Simulation summary

Q: What does r2SCAN give for Fe2Pt (C2/m)?
A: The ħω_p is 5.63 eV, the root-mean-square Fermi velocity is 5.26 ×10⁵ m/s, the ρ_0 × λ is 11.3 ×10⁻¹⁶ Ω m², the lowest plasma frequency ω_p is 5.50 eV, the largest principal value of ω_p is 5.77 eV and the product of resistivity and electron mean free path along the most favourable axis is 10.0 ×10⁻¹⁶ Ω m².

Q: What does r2SCAN give for ordered Nb3W0.5Mo0.5 (Amm2)?
A: The ħω_p is 7.03 eV, the root-mean-square Fermi velocity is 5.60 ×10⁵ m/s, the ρ_0 × λ is 6.16 ×10⁻¹⁶ Ω m², the lowest plasma frequency ω_p is 6.32 eV, the largest principal value of ω_p is 8.09 eV and the product of resistivity and electron mean free path along the most favourable axis is 4.81 ×10⁻¹⁶ Ω m².

Q: What does r2SCAN give for ordered ScSb0.5P0.5 (P63/mmc)?
A: The ħω_p is 2.86 eV, the root-mean-square Fermi velocity is 5.45 ×10⁵ m/s, the ρ_0 × λ is 33.8 ×10⁻¹⁶ Ω m², the lowest plasma frequency ω_p is 2.16 eV, the largest principal value of ω_p is 3.15 eV and the product of resistivity and electron mean free path along the most favourable axis is 28.6 ×10⁻¹⁶ Ω m².

Task: estimate the r2SCAN result for V3Ru2Rh (P4/mmm).
Answer: ħω_p 4.74 eV, root-mean-square Fermi velocity 3.17 ×10⁵ m/s, ρ_0 × λ 8.34 ×10⁻¹⁶ Ω m², lowest plasma frequency ω_p 4.28 eV, largest principal value of ω_p 4.95 eV and product of resistivity and electron mean free path along the most favourable axis 7.57 ×10⁻¹⁶ Ω m²

Task: estimate the r2SCAN result for Mg4Ag3Bi (R-3m).
Answer: ħω_p 5.86 eV, root-mean-square Fermi velocity 9.93 ×10⁵ m/s, ρ_0 × λ 14.9 ×10⁻¹⁶ Ω m², lowest plasma frequency ω_p 5.75 eV, largest principal value of ω_p 6.08 eV and product of resistivity and electron mean free path along the most favourable axis 14.3 ×10⁻¹⁶ Ω m²

Q: What does r2SCAN give for AgGa2Al (P3m1)?
A: The ħω_p is 9.53 eV, the root-mean-square Fermi velocity is 13.0 ×10⁵ m/s, the ρ_0 × λ is 7.46 ×10⁻¹⁶ Ω m², the lowest plasma frequency ω_p is 9.27 eV, the largest principal value of ω_p is 9.66 eV and the product of resistivity and electron mean free path along the most favourable axis is 7.12 ×10⁻¹⁶ Ω m².

Task: estimate the r2SCAN+rVV10 result for FrCr5Te8 (C2/m).
Answer: ħω_p 0.97 eV, root-mean-square Fermi velocity 2.14 ×10⁵ m/s, ρ_0 × λ 121 ×10⁻¹⁶ Ω m², lowest plasma frequency ω_p 0.68 eV, largest principal value of ω_p 1.12 eV and product of resistivity and electron mean free path along the most favourable axis 92.4 ×10⁻¹⁶ Ω m²

Task: estimate the r2SCAN result for Y2Ag2Zn3 (C2/m).
Answer: ħω_p 3.83 eV, root-mean-square Fermi velocity 4.87 ×10⁵ m/s, ρ_0 × λ 18.2 ×10⁻¹⁶ Ω m², lowest plasma frequency ω_p 3.16 eV, largest principal value of ω_p 4.34 eV and product of resistivity and electron mean free path along the most favourable axis 15.0 ×10⁻¹⁶ Ω m²

Task: estimate the r2SCAN result for Hf2Co2Zn3 (C2/m).
Answer: ħω_p 3.64 eV, root-mean-square Fermi velocity 3.93 ×10⁵ m/s, ρ_0 × λ 15.1 ×10⁻¹⁶ Ω m², lowest plasma frequency ω_p 2.48 eV, largest principal value of ω_p 4.48 eV and product of resistivity and electron mean free path along the most favourable axis 10.2 ×10⁻¹⁶ Ω m²

Task: estimate the r2SCAN result for Ag13Ga5 (Pm).
Answer: ħω_p 5.58 eV, root-mean-square Fermi velocity 9.28 ×10⁵ m/s, ρ_0 × λ 15.5 ×10⁻¹⁶ Ω m², lowest plasma frequency ω_p 5.31 eV, largest principal value of ω_p 5.74 eV and product of resistivity and electron mean free path along the most favourable axis 14.6 ×10⁻¹⁶ Ω m²

Task: estimate the r2SCAN result for CoAu5Zn6 (C2/m).
Answer: ħω_p 5.53 eV, root-mean-square Fermi velocity 8.97 ×10⁵ m/s, ρ_0 × λ 15.3 ×10⁻¹⁶ Ω m², lowest plasma frequency ω_p 4.72 eV, largest principal value of ω_p 6.05 eV and product of resistivity and electron mean free path along the most favourable axis 13.0 ×10⁻¹⁶ Ω m²

Task: estimate the r2SCAN result for Ca2Ni4GaGe3 (P-4m2).
Answer: ħω_p 4.67 eV, root-mean-square Fermi velocity 4.72 ×10⁵ m/s, ρ_0 × λ 11.0 ×10⁻¹⁶ Ω m², lowest plasma frequency ω_p 3.74 eV, largest principal value of ω_p 5.08 eV and product of resistivity and electron mean free path along the most favourable axis 9.05 ×10⁻¹⁶ Ω m²

Q: What does r2SCAN give for YTaCo4B4 (P4/mmm)?
A: The ħω_p is 3.92 eV, the root-mean-square Fermi velocity is 3.55 ×10⁵ m/s, the ρ_0 × λ is 12.1 ×10⁻¹⁶ Ω m², the lowest plasma frequency ω_p is 3.76 eV, the largest principal value of ω_p is 4.22 eV and the product of resistivity and electron mean free path along the most favourable axis is 10.7 ×10⁻¹⁶ Ω m².

Q: What does r2SCAN give for ordered Pd3In0.5Al0.5 (P4/mmm)?
A: The ħω_p is 5.08 eV, the root-mean-square Fermi velocity is 4.50 ×10⁵ m/s, the ρ_0 × λ is 10.3 ×10⁻¹⁶ Ω m², the lowest plasma frequency ω_p is 4.90 eV, the largest principal value of ω_p is 5.17 eV and the product of resistivity and electron mean free path along the most favourable axis is 10.1 ×10⁻¹⁶ Ω m².

Q: What does r2SCAN give for Ti4Co5In (P4/mmm)?
A: The ħω_p is 3.43 eV, the root-mean-square Fermi velocity is 3.72 ×10⁵ m/s, the ρ_0 × λ is 16.5 ×10⁻¹⁶ Ω m², the lowest plasma frequency ω_p is 2.29 eV, the largest principal value of ω_p is 3.88 eV and the product of resistivity and electron mean free path along the most favourable axis is 13.2 ×10⁻¹⁶ Ω m².

Q: What does r2SCAN give for Sr2ZnAl2 (C2/m)?
A: The ħω_p is 2.79 eV, the root-mean-square Fermi velocity is 3.79 ×10⁵ m/s, the ρ_0 × λ is 26.1 ×10⁻¹⁶ Ω m², the lowest plasma frequency ω_p is 2.31 eV, the largest principal value of ω_p is 3.31 eV and the product of resistivity and electron mean free path along the most favourable axis is 18.8 ×10⁻¹⁶ Ω m².

Q: What does r2SCAN give for Ba2LaIr (R3m)?
A: The ħω_p is 1.75 eV, the root-mean-square Fermi velocity is 3.00 ×10⁵ m/s, the ρ_0 × λ is 50.8 ×10⁻¹⁶ Ω m², the lowest plasma frequency ω_p is 1.63 eV, the largest principal value of ω_p is 1.97 eV and the product of resistivity and electron mean free path along the most favourable axis is 43.9 ×10⁻¹⁶ Ω m².

Task: estimate the r2SCAN+rVV10 result for PdV2Te6 (C2/m).
Answer: ħω_p 1.85 eV, root-mean-square Fermi velocity 3.54 ×10⁵ m/s, ρ_0 × λ 53.5 ×10⁻¹⁶ Ω m², lowest plasma frequency ω_p 1.05 eV, largest principal value of ω_p 2.69 eV and product of resistivity and electron mean free path along the most favourable axis 26.9 ×10⁻¹⁶ Ω m²

Q: What does r2SCAN give for Mg2Pb (Pnma)?
A: The ħω_p is 3.46 eV, the root-mean-square Fermi velocity is 7.02 ×10⁵ m/s, the ρ_0 × λ is 30.2 ×10⁻¹⁶ Ω m², the lowest plasma frequency ω_p is 3.03 eV, the largest principal value of ω_p is 3.77 eV and the product of resistivity and electron mean free path along the most favourable axis is 25.9 ×10⁻¹⁶ Ω m².

Task: estimate the r2SCAN result for YCuPb (P63mc).
Answer: ħω_p 1.94 eV, root-mean-square Fermi velocity 5.17 ×10⁵ m/s, ρ_0 × λ 76.9 ×10⁻¹⁶ Ω m², lowest plasma frequency ω_p 1.30 eV, largest principal value of ω_p 2.19 eV and product of resistivity and electron mean free path along the most favourable axis 62.9 ×10⁻¹⁶ Ω m²

Q: What does r2SCAN give for ScHfGa6 (P4/mmm)?
A: The ħω_p is 6.01 eV, the root-mean-square Fermi velocity is 9.17 ×10⁵ m/s, the ρ_0 × λ is 13.7 ×10⁻¹⁶ Ω m², the lowest plasma frequency ω_p is 5.93 eV, the largest principal value of ω_p is 6.16 eV and the product of resistivity and electron mean free path along the most favourable axis is 13.4 ×10⁻¹⁶ Ω m².

Q: What does r2SCAN give for Sr2Pt6BP (R-3m)?
A: The ħω_p is 3.23 eV, the root-mean-square Fermi velocity is 4.80 ×10⁵ m/s, the ρ_0 × λ is 24.2 ×10⁻¹⁶ Ω m², the lowest plasma frequency ω_p is 3.20 eV, the largest principal value of ω_p is 3.24 eV and the product of resistivity and electron mean free path along the most favourable axis is 23.9 ×10⁻¹⁶ Ω m².

Task: estimate the r2SCAN result for Ti4Al5 (I4/mmm).
Answer: ħω_p 2.59 eV, root-mean-square Fermi velocity 2.39 ×10⁵ m/s, ρ_0 × λ 19.3 ×10⁻¹⁶ Ω m², lowest plasma frequency ω_p 2.00 eV, largest principal value of ω_p 3.47 eV and product of resistivity and electron mean free path along the most favourable axis 11.5 ×10⁻¹⁶ Ω m²

Q: What does r2SCAN give for Sr2Mg5In5 (Pmmm)?
A: The ħω_p is 4.70 eV, the root-mean-square Fermi velocity is 7.82 ×10⁵ m/s, the ρ_0 × λ is 18.4 ×10⁻¹⁶ Ω m², the lowest plasma frequency ω_p is 4.44 eV, the largest principal value of ω_p is 5.16 eV and the product of resistivity and electron mean free path along the most favourable axis is 16.0 ×10⁻¹⁶ Ω m².